## Ag2HgBr2I2 (P1, no. 1), biaxially strained by +0.75% in the (010) plane
r²SCAN results
longest Ag–X distance (X = first-shell neighbor): 2.841 Å
perpendicular strain ε_⊥ along the (010) normal: -0.999 %

## Ag2CdSiS4 (Pmn21), +1.6% biaxial strain in the (010) plane
HSE06 results
longest Ag–X distance (X = first-shell neighbor): 2.604 Å
perpendicular strain ε_⊥ along the (010) normal: -1.716 %

## MgAg2Al2 (C2/m, no. 12), biaxially strained by +2.4% in the (001) plane
r²SCAN results
longest Ag–X distance (X = first-shell neighbor): 3.166 Å

## Au4AgSn3 (Pmm2), -2% uniaxial strain along [001]
r²SCAN results
longest Ag–X distance (X = first-shell neighbor): 2.833 Å
strain averaged over the two transverse directions: 0.859 %

## NiPdAg2O4 (P2/m, no. 10), biaxially strained by +1% in the (001) plane
r²SCAN results
longest Ag–X distance (X = first-shell neighbor): 2.162 Å
perpendicular strain ε_⊥ along the (001) normal: -1.023 %

## Ag2HgGeSe3Te (Cm), at 1 GPa
r²SCAN results
longest Ag–X distance (X = first-shell neighbor): 2.788 Å
relative volume change: -2.406 %

## Ag2CdSiSSe3 (Cm, no. 8), biaxially strained by +2% in the (001) plane
HSE06 results
longest Ag–X distance (X = first-shell neighbor): 2.667 Å
perpendicular strain ε_⊥ along the (001) normal: -2.631 %

## Ag2Al2STeSe2 (C2, no. 5), biaxially strained by -1% in the (001) plane
r²SCAN results
longest Ag–X distance (X = first-shell neighbor): 2.785 Å
perpendicular strain ε_⊥ along the (001) normal: 1.179 %

## Au3Ag2 (C2/m, no. 12), biaxially strained by +2.4% in the (001) plane
r²SCAN results
longest Ag–X distance (X = first-shell neighbor): 2.981 Å
perpendicular strain ε_⊥ along the (001) normal: -3.379 %

## Au6LiAg (Cmmm, no. 65), uniaxial [010] strain of +1.5%
r²SCAN results
longest Ag–X distance (X = first-shell neighbor): 2.918 Å
strain averaged over the two transverse directions: -0.653 %

## TiAg (Pmma, no. 51), biaxially strained by -2.4% in the (010) plane
r²SCAN results
longest Ag–X distance (X = first-shell neighbor): 2.995 Å
perpendicular strain ε_⊥ along the (010) normal: 3.086 %

## AgCu2AuSn2 (I4mm, no. 107)
r²SCAN results
remark: doubtful: two programs disagree under PBEsol
longest Ag–X distance (X = first-shell neighbor): 3.307 Å

## Cs2AgAuTiS4 (C222, no. 21), 1 GPa
r²SCAN results
longest Ag–X distance (X = first-shell neighbor): 2.548 Å
relative volume change: -3.218 %

## AgGeSeS2 (C2/m, no. 12), biaxially strained by +3% in the (001) plane
r²SCAN+D3(BJ) results
longest Ag–X distance (X = first-shell neighbor): 2.596 Å
perpendicular strain ε_⊥ along the (001) normal: -3.241 %

## NiAg5 (Cmmm, no. 65), biaxially strained by +1.5% in the (001) plane
r²SCAN results
longest Ag–X distance (X = first-shell neighbor): 3.004 Å
perpendicular strain ε_⊥ along the (001) normal: -2.316 %

## Ag2CdSiSe3Te (Cm, no. 8), biaxially strained by +1.5% in the (100) plane
HSE06 results
longest Ag–X distance (X = first-shell neighbor): 2.782 Å
perpendicular strain ε_⊥ along the (100) normal: -1.265 %

## Ti2AgAl3 (Cmmm), -1.5% biaxial strain in the (010) plane
r²SCAN results
longest Ag–X distance (X = first-shell neighbor): 2.879 Å
perpendicular strain ε_⊥ along the (010) normal: 1.126 %

## AgHS (Aem2, no. 39), biaxially strained by -0.75% in the (100) plane
HSE06+D3 results
longest Ag–X distance (X = first-shell neighbor): 2.368 Å
perpendicular strain ε_⊥ along the (100) normal: 1.282 %

## CuAgZnSiSTe3 (P1, no. 1), biaxially strained by +1.6% in the (001) plane
HSE06 results
longest Ag–X distance (X = first-shell neighbor): 2.783 Å
perpendicular strain ε_⊥ along the (001) normal: -1.918 %